DD-r2SCAN predicts that Os_{Si} in alpha-quartz SiO₂ (net spin 0 μB at charge 0 and 1 μB at charge -1, in a metastable form at charge -1) (remark: the spin is unsure; a lower electronic state was found) has an acceptor level (0/−) above Ev of 6.61 eV and an acceptor level (0/−) below Ec of 3.97 eV.
HSE gives Se on S's site in free-standing monolayer 1T-HfS2 (remark: such sites, shapes and spins missed their lab check) a spin magnetic moment per supercell, charge state +2 of 0.0 μ_B, a nearest-neighbor Se–S distance in charge state +2 of 2.25 Å, a net atomic charge of Se from Bader analysis, charge state +2 of -0.38 e, a spin magnetic moment per supercell, charge state 0 of 0.0 μ_B, a nearest-neighbor Se–Hf distance in charge state 0 of 2.68 Å and a net atomic charge of Se from Bader analysis, charge state 0 of -1.05 e.
transition-state theory on optB88-vdW//r2SCAN+rVV10 predicts that the reaction Ru(chd)(CO)3 → C9H7O3Ru* + H* (by C-H scission; Ru(chd)(CO)3 = tricarbonyl(1,3-cyclohexadiene)ruthenium) at a full inhibitor layer of 3-hexyne (bound by hexyne → C6H9* + ½ H2; 3.2 per nm²), less one molecule per cell, on bare Ru(0001) slab (1.57 nm² cell, gas at 10 Pa) (remark: not checked against measurements; a product has no bond to the surface, and might desorb; assumes that the H is carried off; with estimated vibrations) has a log10 of the site-normalised net rate (s⁻¹) at 150 °C, parallel reactions not considered of -12.0, a log10 of the site-normalised net rate (s⁻¹) at 250 °C, parallel reactions not considered of -10.5 and a log10 of the site-normalised net rate (s⁻¹) at 350 °C, parallel reactions not considered of -9.4.
HSE gives Fe on Ti's site in rutile TiO2 [P42/mnm] (charge +1, spin 3/2, about C2v symmetry, nucleus: O with 1 Fe at 1.77 Å and 2 Ti at 2.11 Å, 1.77 Å from the atom with the most spin) (remark: this charge is never the stable one; the ground state is unsure) a ¹⁷O isotropic hyperfine coupling constant of -5.40 MHz, an axial component of the ¹⁷O hyperfine tensor, (A∥ − A_iso)/2 of 10.8 MHz, a ¹⁷O CQ of -8.71 MHz, an asymmetry parameter η of 0.21, a net spin within the atom's Voronoi cell of 0.036 electrons and a s-orbital spin population in the atom's PAW sphere of 0.002 electrons.
r²SCAN predicts that an O atom (bonded to 1 In, 1 Ga and 2 Zn; 3.49 Å from the defect) at interstitial H (charge -1; as H on metal; nearest metals In at 1.7 Å, Zn at 2.5 Å, Ga at 2.7 Å, Ga at 2.7 Å and Ga at 3.6 Å) in a-InGaZnO₄ obtained at a quenching rate of 3 K ps⁻¹ (remark: such values missed their lab check; a learned potential made the glass; usually not the lowest form at this charge; includes a lasting rearrangement of the glass) has an oxygen-17 quadrupolar coupling C_Q of 3.40 MHz and an electric field gradient asymmetry parameter of 0.33.
scalar-relativistic PBE0 gives the K–Sc pair (neutral atoms, isolated) (lowest electronic state found, relative to the separate atoms) (remark: not checked against measurements) an interatomic potential at 1.1 Å of 62.31 eV, an interatomic potential at 1.2 Å of 43.44 eV, an interatomic potential at 1.3 Å of 30.52 eV, an interatomic potential at 1.4 Å of 21.50 eV, an interatomic potential at 1.5 Å of 15.13 eV and an interatomic potential at 1.6 Å of 10.64 eV.
rev-vdW-DF2 gives solid C3H9B (SMILES CB(C)C) (molecular crystal, space group C2/c, 4 formula units per primitive cell) (remark: this method missed its lab check on differences between like compounds; probably too high, as the crystal has no thermal expansion or disorder; the volume may be wrong, to judge by measurements) a solid-to-vapor entropy change at 1 bar and 298 K of 154 J/(mol K).
transition-state theory on r2SCAN+rVV10 predicts that tetrakis(dimethylamido)hafnium adsorbed on a full inhibitor layer of benzenethiol (bound by PhSH → C6H5* + S* + ½ H2; 2.0 per nm²), less one molecule per cell, on bare W(110) (1.48 nm² cell) (remark: not checked against measurements; with estimated vibrations) has an Arrhenius E_des for intact molecular desorption at 250 °C of 1.79 eV, a log10 of the prefactor of molecular desorption in s⁻¹ at 250 °C of 23.7, a log10 k_des (k_des in s⁻¹) for desorption of the intact molecule at 150 °C of 2.3, a log10 k_des (k_des in s⁻¹) for desorption of the intact molecule at 250 °C of 6.4 and a log10 k_des (k_des in s⁻¹) for desorption of the intact molecule at 350 °C of 9.2.
rev-vdW-DF2 gives star-C4 adsorbed on Mo(110) (star-C4: three bare carbon atoms around a fourth) an adsorbate net charge from Bader charge analysis of -2.54 e, a Δφ on adsorption at 1.12 nm² per adsorbate of 0.30 eV and a largest harmonic frequency of the adsorbed species of 893 cm^-1.
r²SCAN gives an O atom (bonded to 1 In and 2 Ga; 3.26 Å from the defect) at interstitial H (charge -1; as H on metal; nearest metals In at 1.7 Å, In at 3.1 Å, In at 3.2 Å, Ga at 3.4 Å and Ga at 3.5 Å) in amorphous 2:2:1 indium-gallium-zinc oxide (remark: not checked against measurements; a learned potential made the glass; usually not the lowest form at this charge; includes a lasting rearrangement of the glass; without the cell's charged background, about 0.2 eV higher per unit of positive charge; with the core hole its sign may differ) a ΔEB(O 1s, initial state) with respect to the pristine-film O average of 0.15 eV and an initial-state O 1s core-level shift (CLS) from the same atom's binding energy in the pristine structure of -0.01 eV.
HSE gives interstitial hydrogen near the interface between amorphous HfO₂ and the underlying amorphous In₃GaZn₂O₈ (0.6 Å into the amorphous HfO2 from interface 1, bonded to 1 O at charge +1, bonded to 2 Hf + 1 Zn at charge -1) (remark: one site in one model; this method missed its lab check) an a_iso (1H, atom with the most spin, q = 0) of 898.8 MHz.
HSE06 ΔSCF gives an O atom (bonded to 1 H at 0.97 Å, 1 Si at 1.71 Å and 1 Hf at 2.21 Å; bonded to the added H; 0.9 Å into the amorphous SiO2 from the interface) at interstitial H (charge +1; 1.7 Å into the amorphous SiO2 from the interface) in a stack of bilayer of a-HfO₂ on top of a-SiO₂ (remark: atoms' shifts narrowly missed their lab check; one small model of the interface; includes this model's interface dipole) an O 1s XPS peak shift toward higher binding energy from the average position inside the amorphous HfO₂ before the defect is introduced of 3.52 eV.
r2SCAN ΔSCF predicts that an O atom (bonded to 1 H at 1.02 Å, 1 Ti at 2.02 Å and 1 Zr at 2.06 Å; bonded to the added H; 2.0 Å into the monoclinic ZrO2(010) from the electrode's outer plane) at H on O's site (2.0 Å into the monoclinic ZrO2(010) from the electrode's outer plane) in a stack of TiN(001)/m-ZrO₂(010)/TiN(001) stack with 5.5 extra O atoms per nm² (remark: atoms' shifts narrowly missed their lab check; one small model of the interface; includes a wider rearrangement of the stack; atoms move off their sites) has an O 1s core-level shift (CLS) referenced to the same atom in the defect-free cell of 1.26 eV.
r2SCAN+rVV10 gives a freestanding (011̄2)-oriented α-Al₂O₃ (corundum structure, R3̄c) film 8 cation layers thick (indexed on a 4.8 × 4.8 × 13.0 Å cell, with 1 × (O added as a peroxide) on each face per 24 Å² cell) (remark: not checked against measurements) a cation layer 1–2 spacing change vs. bulk (layer 1 at surface, avg. of both sides) of -2.2 %, a cation layer 2–3 spacing change vs. bulk (layer 1 at surface, avg. of both sides) of 0.9 %, a cation layer 3–4 spacing change vs. bulk (layer 1 at surface, avg. of both sides) of -0.3 % and a cation layer 4–5 spacing change vs. bulk (layer 1 at surface, avg. of both sides) of 0.0 %.
scalar-relativistic ωB97M-V gives an isolated pair of neutral V and Rh atoms (lowest electronic state found, relative to the separate atoms) (remark: not checked against measurements) an interatomic potential at 0.25 Å of 10580.2 eV, an interatomic potential at 0.3 Å of 6938.6 eV, an interatomic potential at 0.35 Å of 4643.5 eV, an interatomic potential at 0.4 Å of 3241.6 eV, an interatomic potential at 0.45 Å of 2329.5 eV and an interatomic potential at 0.5 Å of 1713.6 eV.
r2SCAN+rVV10 on r2SCAN geometries gives an extra Ru atom in organosilicate glass (SiCOH) with CH2 as a quarter of its bridges (charge -1, Fermi level at mid-gap, mean over cells' lowest sites) (remark: not checked against measurements; the glass is a bond-switching model) a solution energy relative to bulk Ru of 5.54 eV and a solution energy relative to a free Ru atom of -1.13 eV.
DD-PBE0 + transition-state theory with r2SCAN prefactors gives H interstitial in 1:1:4 (In:Ga:Zn) amorphous In-Ga-Zn oxide (mean over sites) (remark: a learned potential made the glass; not checked against measurements; in r2SCAN it would probably ionise first at some sites) an order of magnitude (log10) of the per-second rate of the lowest-barrier H hop among the metals at 100 °C, charge state -1 of 3.3, an order of magnitude (log10) of the per-second rate of the lowest-barrier H hop among the metals at 250 °C, charge state -1 of 6.1 and an order of magnitude (log10) of the per-second rate of the lowest-barrier H hop among the metals at 400 °C, charge state -1 of 7.6.
r2SCAN+rVV10 predicts that CO adsorbed on Si(111), with one CH3 on each top Si atom (coverage 0.87 per nm², intact) has a Q_Bader(adsorbate), net of -0.01 e and a vacuum level shift ΔE_vac due to adsorption of 0.00 eV.
scalar-relativistic CCSD(T) gives an isolated pair of neutral As and Se atoms (lowest electronic state found, classical scattering by the repulsive part of the potential, by centre-of-mass energy) (remark: not checked against measurements) a momentum transfer cross-section σmt at a collision energy of 100 eV of 4.06 Å² and a momentum transfer cross-section σmt at a collision energy of 300 eV of 2.50 Å².
RPBE gives a Si dangling bond (backed by two N and one O) near the interface of Si2N2O on Si(001) (3.5 Å into the amorphous Si2N2O from interface 1, total charge 0, reaction: Si• + HCl → Si-Cl + H) (remark: one path at one site in one model; an end point may not be fully relaxed; not checked against measurements) a ΔE_rxn (separated reactants → separated products) of 1.68 eV.
r2SCAN+rVV10//rev-vdW-DF2 predicts that MoO(OH)_ads + H_ads → MoO_ads + H₂O_ads on Mo₂N(001) (β phase, Mo/N-terminated) (remark: this method puts whole depositions too far uphill) has an energy change of the surface reaction, each species adsorbed on its own of 2.15 eV.
PBEsol ΔSCF on r2SCAN+rVV10 geometries predicts that an O atom (bonded to Mo) of intact adsorbed MoO2Cl2 on bare m-HfO₂(001) surface (coverage 0.95 per nm²) (remark: not checked against measurements; the surface is metastable, as it has a lower form; partly dissociated, with a bond stretched by over 18%; at best metastable, as a reacted form is lower; a bond of the surface opens) has an O 1s XPS chemical shift referenced to the O atom bonded to Mo in the free MoO₂Cl₂ molecule of -2.04 eV.
GGA-PBEsol predicts that InP [F-43m] has an a of 5.879 Å. Experiment gives it a = 5.869 Å (sphalerite, 291.15 K).
ωB97M-V//ωB97X-D3(BJ) predicts that gaseous TiCl3(NH3) (name: amminetrichlorotitanium) has a contribution of titanium 3d atomic orbitals to the molecular orbital holding the excess electron in the relaxed anion of 84 %, a contribution of chlorine 3p atomic orbitals to the molecular orbital holding the excess electron in the relaxed anion of 9 %, a contribution from outside the free atoms' occupied shells to the extra electron's orbital in the optimised anion of 6 % and a root-mean-square (RMS) radius of the orbital occupied by the extra electron in the geometry-optimized anion of 1.2 Å.